| Crystal | Symmetry | experimental value | Theory | Result |
|---|---|---|---|---|
| ordered Mg0.75Hg0.25Te | I-42m | - | DFT (r2SCAN) | shear modulus 14 GPa; Young's modulus 36 GPa |
| C6H2N2TeBr2 | P21/c | - | DFT (r2SCAN) | bulk modulus 9 GPa |
| Ti5NbFe4 | P4/mmm | - | DFT (r2SCAN) | formation energy -0.2 eV per atom |
| defect chalcopyrite CdGa2Se4 | I-4 | - | DFT (r2SCAN) | shear modulus 21 GPa; Young's modulus 53 GPa |
| In2S3 | R-3c | In2S3 (I41/amd): cohesive energy 3.45 eV per atom (heats of formation); In2S3 (β, I41/amd): density 4.61 g/cm³ | DFT (r2SCAN) | density 4.85 g/cm³; energy above competing phases 21 meV/atom; cohesive energy 3.48 eV/atom |
| PdAl2 | Fm-3m | - | revTPSS | volume 17 Å³ per atom |
| arsenopyrite-type OsAsS | - | - | DFT (r2SCAN) | bulk modulus 184 GPa |
| NaBeP | P63/mmc | - | hybrid DFT (HSE06) | calculated least direct gap 2.54 eV |